compound  space group  system  functional  result  measured
HfGeO4 (hafnium germanate)  Cmmm, No. 65  nitrogen-for-oxygen substitution (next to 1 Ge and 2 Hf), 12.5% N  PBE  a 6.578 Å; b lattice parameter 6.690 Å; length of lattice vector c 3.105 Å; ⟨dNN⟩ (dopant site, 3-fold coordination) 2.057 Å; volumetric strain based on volume per atom 1.594 %  -
RuNiSi2  P4/mmm, No. 123  -  PBEsol  a 2.908 Å; length of lattice vector c 5.519 Å  -
trigonal tellurium  P3_121, No. 152  -  PBE  a 4.490 Å; length of lattice vector c 5.949 Å; crystal density 6.120 g/cc; avg. NN distance rNN 2.885 Å; closest atom–atom distance 2.885 Å  a = 4.46, c = 5.95 Å (trigonal), density 6.25 g/cm³ (metallic, 293 K)
ordered Ga0.5Al0.5Se0.5S0.5  P3m1, No. 156  germanium-for-gallium substitution (next to 1 Ga and 3 S), 1 in 8  PBE+D3(BJ)  a 3.682 Å; length of lattice vector c 15.89 Å; ⟨dNN⟩ (dopant site, 4-fold coordination) 2.461 Å; volumetric strain based on volume per atom 0.552 %  -